{"compound": "tetragonal intermetallic Y2Pt4Ga3Sn", "space_group": "P-4m2, no. 115", "system": "Sn-119 Moessbauer spectrometry", "method": "DFT (r2SCAN)", "isomer shift at Sn nuclei (CaSnO3 or SnO2 standard) [mm/s]": 1.51, "tin quadrupole splitting Δ [mm/s]": 0.60, "EFG Vzz (Sn) [×10²¹ V/m²]": -7.19, "Sn-site field-gradient asymmetry parameter": 0.00}